Calculated properties

We ran RPA+rSE@PBEsol//r2SCAN+rVV10 on AlMe3 adsorbed on AlN(0001), with NH2 on three in four of the top Al atoms and NH3 on the rest (molecularly adsorbed at 1.00 per nm²) (remark: not checked against measurements; the slab has an unscreened polarization field; counts from the monomer, though the vapour can be largely dimers) and found that its adsorption energy E_ads (negative = exothermic) is -1.06 eV.